Calculations on PdSiSe [P213] with LDA yield a net magnetization of 0.00 μB per atom.
With r2SCAN+rVV10, we obtain for LiGeSbTe3 [Cc] a calculated band gap Eg of 0.53 eV.